compound, system, method, closest-contact distance between adsorbate O and surface Co atoms not bonded to each other [Å]
"tBuCOOH adsorbed on Co(0001), with a full layer of H in fcc hollows", "coverage 1.19 per nm², intact", r2SCAN+rVV10, 3.26